{"compound": "tetragonal Fe1 Ga5 Ta1", "space_group": "P4/mmm", "system": "under biaxial strain of -2.25% in the (001) plane, other dimensions fixed", "method": "PET-OMat-S (machine-learned potential)", "energy relative to the unstrained structure [meV/atom]": 13.23, "mean in-plane stress (negative in compression) [GPa]": -6.358}